DFT results

According to DFT (PBEsol), ScIrSn [P-62m] (remark: without LO-TO splitting) has a highest phonon wavenumber at q = 0 (without LO–TO splitting) of 247 cm⁻¹. According to HSE06 hybrid DFT, a (110) slab of CuMnSe3Sr [Cmcm] (3.7 Å film) (remark: doubtful: it includes the strain energy of another functional's geometry) has a surface energy σ of 0.35 J/m^2. According to MACE-MPA-0 (machine-learned potential), In6PSb5 [C2/m] has a Hill shear modulus of 18.63 GPa, a VRH Young's modulus of 49.32 GPa, a Poisson's ratio from the Hill-averaged bulk and shear moduli of 0.324, a speed of sound (longitudinal, polycrystalline) of 3.264 km s⁻¹, a polycrystalline shear wave velocity of 1.665 km s⁻¹ and an elastic-constant Debye temperature TD of 184.3 K. According to rVV10, a nanosheet of C2F6MgO6S2 [R-3] (1 layer) (remark: doubtful) has a hole effective mass (harmonic mean over directions) of 5.438 m_e.